{"compound": "the reaction Ru(chd)(CO)3* → Ru(cyclo[CH2CHCHCHCHCH])(CO)3* + H* on Ru(0001) precovered with 10.1 H per nm²", "system": "1.59 nm² cell, chd: 1,3-cyclohexadiene", "method": "rev-vdW-DF2", "remark": "the search may have missed a lower arrangement of the layer", "breaking C-H bond distance at the TS [angstrom]": 1.48, "modulus of the imaginary harmonic frequency of the transition structure on a rigid slab [1/cm]": 888, "net Bader charge of the adsorbate at the transition state [e]": -0.88, "zero-point energy contribution to the forward activation barrier [eV]": -0.22}
{"compound": "C–H bond cleavage in adsorbed 1,3-cyclohexadiene to give cyclo[CH2CHCHCHCHCH]* and H* on Mo(111)", "system": "chd: 1,3-cyclohexadiene", "method": "rev-vdW-DF2", "breaking C-H bond distance at the TS [angstrom]": 1.59, "modulus of the imaginary harmonic frequency of the transition structure on a rigid slab [1/cm]": 843, "net Bader charge of the adsorbate at the transition state [e]": -1.06, "zero-point energy contribution to the forward activation barrier [eV]": -0.14}
{"compound": "CH3CH2CH2* dissociation to CH3CH2CH* + H* at the (211) surface of rhodium", "method": "rev-vdW-DF2", "breaking C-H bond distance at the TS [angstrom]": 1.64, "modulus of the imaginary harmonic frequency of the transition structure on a rigid slab [1/cm]": 765, "net Bader charge of the adsorbate at the transition state [e]": -0.14, "zero-point energy contribution to the forward activation barrier [eV]": -0.11}